With RPBE ΔSCF on r2SCAN+rVV10 geometries, we obtain for a surface Ti atom (bonded to 5 N, and to O of the adsorbate; 0.2 Å above the adsorbate-free surface's top heavy atom) beside intact adsorbed acetone on clean TiN(100) (coverage 0.86 per nm²) (remark: its lab check passed, but had no case like this; its calibration, in a metal, may not carry over) a core-level Ti 2p3/2 binding energy (from the Fermi level, calibrated to one measured line) of 455.44 eV.